Simulation summary

orthorhombic LuScNi2Ga4 (Amm2, no. 38) | HISS | calculated band gap: 0.00 eV
(001) orthorhombic NiSbO2 surface (C222_1, no. 20), 9.8 Å thin film | HSE (remark: doubtful: it includes the strain energy of another functional's geometry) | surface energy: 0.69 J/m²